Simulation summary

Hf1 S2 Se2 Sn1 (#8) by vdW-DF-cx (remark: doubtful: it includes the strain energy of another functional's geometry) → mixing energy relative to HfSnS4 and HfSnSe4 in the P3m1 structure 5.332 meV/atom